Calculated properties

Sc$_{2}$Ti$_{2}$O$_{7}$ in I$\bar{4}$ | HSE06 | calculated direct gap E$_{g}$^dir 4.43 eV
Mg$_{8}$Al(001) surface in C2/m | r2SCAN+rVV10 | E$_{surf}$ 0.68 J/m2
Si$_{2}$Se in Pmmn | r2SCAN+D4 | ΔH$_{f}$ -0.09 eV atom⁻¹
Np$_{2}$NiIr$_{3}$ in R$\bar{3}$m | r2SCAN | ΔH$_{f}$ -0.69 eV atom⁻¹